r2SCAN meta-GGA gives tetragonal strontium manganese rhodium antimonide Sr₂MnRh₄Sb₃ in P-4m2, tetragonal an electric field gradient Vzz at Sr of 1.27 ×10²¹ V/m², an EFG asymmetry parameter η at the Sr site of 0.13, a magnitude of e²qQ/h at the Sr site of 9.39 MHz, a highest ν_NQR(Sr) of 1.56 MHz, an electric field gradient Vzz at Mn of 2.58 ×10²¹ V/m² and an EFG asymmetry parameter η at the Mn site of 0.00.
r2SCAN meta-GGA gives orthorhombic La-Au-Zn compound LaAuZn₄ in Cmcm, orthorhombic an electric field gradient Vzz at La of -10.3 ×10²¹ V/m², an EFG asymmetry parameter η at the La site of 0.47, a magnitude of e²qQ/h at the La site of 51.2 MHz and a highest ν_NQR(La) of 10.7 MHz.
r2SCAN meta-GGA predicts that orthorhombic Hf-Rh-Al compound HfRhAl in Pnma, orthorhombic has an electric field gradient Vzz at Hf of -16.4 ×10²¹ V/m², an EFG asymmetry parameter η at the Hf site of 0.28, a magnitude of e²qQ/h at the Hf site of 1338 MHz, a highest ν_NQR(Hf) of 284 MHz, an electric field gradient Vzz at Rh of -6.33 ×10²¹ V/m² and an EFG asymmetry parameter η at the Rh site of 0.56.
r2SCAN meta-GGA predicts that orthorhombic neptunium titanium sulfide NpTiS₃ in Pnma, orthorhombic has an electric field gradient Vzz at Ti of -3.82 ×10²¹ V/m², an EFG asymmetry parameter η at the Ti site of 0.33, a magnitude of e²qQ/h at the Ti site of 22.8 MHz and a highest ν_NQR(Ti) of 4.83 MHz.
r2SCAN meta-GGA predicts that triclinic Dy₆CrSi₂S₁₄ in P1, triclinic has an electric field gradient Vzz at Cr of -6.26 ×10²¹ V/m², an EFG asymmetry parameter η at the Cr site of 0.16, a magnitude of e²qQ/h at the Cr site of 22.7 MHz and a highest ν_NQR(Cr) of 11.4 MHz.
r2SCAN+U predicts that rhombohedral cesium cobalt uranium oxide Cs₂CoU₃O₁₂ in R-3m, rhombohedral has an electric field gradient Vzz at Cs of 1.47 ×10²¹ V/m², an EFG asymmetry parameter η at the Cs site of 0.00, a magnitude of e²qQ/h at the Cs site of 0.122 MHz, a highest ν_NQR(Cs) of 0.026 MHz, an electric field gradient Vzz at Co of 13.8 ×10²¹ V/m² and an EFG asymmetry parameter η at the Co site of 0.02.
r2SCAN+U+rVV10 predicts that monoclinic CoC₂O₄·2H₂O in C2/c, monoclinic has an electric field gradient Vzz at Co of 10.8 ×10²¹ V/m², an EFG asymmetry parameter η at the Co site of 0.08, a magnitude of e²qQ/h at the Co site of 110 MHz, a highest ν_NQR(Co) of 23.6 MHz, an electric field gradient Vzz at C of 3.55 ×10²¹ V/m² and an EFG asymmetry parameter η at the C site of 0.28.
r2SCAN+rVV10 predicts that CsYSnTe3 in P21/m has an electric field gradient Vzz at Sn of -9.13 ×10²¹ V/m² and an EFG asymmetry parameter η at the Sn site of 0.41.
r2SCAN meta-GGA gives monoclinic copper indium titanium sulfide CuInTiS₃ in P2₁/m, monoclinic an electric field gradient Vzz at Cu of 1.88 ×10²¹ V/m², an EFG asymmetry parameter η at the Cu site of 0.26, a magnitude of e²qQ/h at the Cu site of 10.0 MHz, a highest ν_NQR(Cu) of 5.06 MHz, an electric field gradient Vzz at In of 3.43 ×10²¹ V/m² and an EFG asymmetry parameter η at the In site of 0.63.
r2SCAN meta-GGA gives tetragonal lanthanum nickel nitride LaNiN in P4₂/mmc, tetragonal an electric field gradient Vzz at La of -13.0 ×10²¹ V/m², an EFG asymmetry parameter η at the La site of 0.00, a magnitude of e²qQ/h at the La site of 64.8 MHz, a highest ν_NQR(La) of 13.9 MHz, an electric field gradient Vzz at Ni of -4.95 ×10²¹ V/m² and an EFG asymmetry parameter η at the Ni site of 0.29.
r2SCAN meta-GGA predicts that tetragonal PrAgOSe in P4/nmm, tetragonal has an electric field gradient Vzz at Se of 9.03 ×10²¹ V/m² and an EFG asymmetry parameter η at the Se site of 0.00.
r2SCAN meta-GGA gives orthorhombic Mg-In-Ga compound Mg₃In₂Ga in Cmmm, orthorhombic an electric field gradient Vzz at Ga of -3.66 ×10²¹ V/m², an EFG asymmetry parameter η at the Ga site of 0.14, a magnitude of e²qQ/h at the Ga site of 15.1 MHz and a highest ν_NQR(Ga) of 7.60 MHz.
r2SCAN+rVV10 gives monoclinic Cs₆SI₂Br₂ in C2/m, monoclinic an electric field gradient Vzz at S of 0.70 ×10²¹ V/m², an EFG asymmetry parameter η at the S site of 0.02, a magnitude of e²qQ/h at the S site of 1.17 MHz, a highest ν_NQR(S) of 0.587 MHz, an electric field gradient Vzz at I of 1.00 ×10²¹ V/m² and an EFG asymmetry parameter η at the I site of 0.86.
r2SCAN meta-GGA gives tetragonal Ti₂Fe₂Rh₂InGa in P-4m2, tetragonal an electric field gradient Vzz at Fe of -4.66 ×10²¹ V/m², an EFG asymmetry parameter η at the Fe site of 0.14, an electric field gradient Vzz at Rh of -1.57 ×10²¹ V/m², an EFG asymmetry parameter η at the Rh site of 0.62, an electric field gradient Vzz at In of 1.08 ×10²¹ V/m² and an EFG asymmetry parameter η at the In site of 0.00.
r2SCAN meta-GGA gives hexagonal Zr₅Sb₃N in P6₃/mcm, hexagonal an electric field gradient Vzz at Sb of -15.6 ×10²¹ V/m², an EFG asymmetry parameter η at the Sb site of 0.90, a magnitude of e²qQ/h at the Sb site of 205 MHz, a highest ν_NQR(Sb) of 55.1 MHz, an electric field gradient Vzz at N of -0.63 ×10²¹ V/m² and an EFG asymmetry parameter η at the N site of 0.00.
r2SCAN meta-GGA gives Mg3CuGa2 in Ibam an electric field gradient Vzz at Cu of 1.72 ×10²¹ V/m², an EFG asymmetry parameter η at the Cu site of 0.06, a magnitude of e²qQ/h at the Cu site of 9.13 MHz, a highest ν_NQR(Cu) of 4.57 MHz, an electric field gradient Vzz at Ga of -6.12 ×10²¹ V/m² and an EFG asymmetry parameter η at the Ga site of 0.25.